According to rev-vdW-DF2, SiH2I* on Si-terminated tetragonal MoSi2(112) with Mo* preadsorbed at 19.4 nm⁻² (periodic surface cell of 1.24 square nanometres) (remark: the surface itself rearranges; an adsorbed state may be short-lived) has a d_min(Si–Mo), adsorbate Si to surface Mo of 2.44 Å, a d_min(H–Mo), adsorbate H to surface Mo of 1.92 Å, a d_min(I–Mo), adsorbate I to surface Mo of 2.83 Å, a longest silicon-hydrogen bond length in the adsorbate of 1.67 Å and a Si–I bond length in the adsorbate of 2.67 Å.

According to rev-vdW-DF2, SiH2OH adsorbed on Mo(321) has a d_min(Si–Mo), adsorbate Si to surface Mo of 2.53 Å, a d_min(H–Mo), adsorbate H to surface Mo of 1.85 Å, an O–H bond length in the adsorbate of 0.97 Å, an O–Si bond length in the adsorbate of 1.68 Å and a longest silicon-hydrogen bond length in the adsorbate of 1.70 Å.

At the rev-vdW-DF2 level, adsorbed SiH2OH on Si-terminated Mo3Si(110) shows a d_min(Si–Mo), adsorbate Si to surface Mo of 2.46 Å, a minimum Si-Si bond length between adsorbate and surface of 2.54 Å, a d_min(H–Mo), adsorbate H to surface Mo of 1.80 Å, an O–H bond length in the adsorbate of 0.97 Å, an O–Si bond length in the adsorbate of 1.64 Å and a longest silicon-hydrogen bond length in the adsorbate of 1.76 Å.